DFT results

Crystal & Symmetry & Functional & Computed band gap [eV] \\
\hline
tetragonal AgAuGaAlTe4 & I-4 & hybrid DFT (HSE06) & 1.1 \\